compound	system	theory	remark	average metal–oxygen bond distance for surface O bonded to 3 cations [Å]	average net atomic charge (Bader) of surface oxygen with 3 cation neighbors [e]	mean OH–cation bond distance for surface OH with 1 cation neighbour [Å]	average Bader charge of surface OH bonded to 1 cation [e]	⟨M–OH⟩ bond length for surface OH shared by 2 metal centers [Å]	average Bader charge of surface OH bonded to 2 cations [e]
free-standing HfO₂ slab (parent phase: monoclinic P21/c, orientation: (110), cation layers: 8)	with 1 H2O taken up on each face per 38 Å² cell	r2SCAN+rVV10	not checked against measurements	2.09	-1.30	2.04	-0.68	2.12	-0.67